Simulation summary

[MACE-MPA-0 (machine-learned potential)] TiPdNiGa [F-43m]: formation enthalpy = -0.6 eV atom⁻¹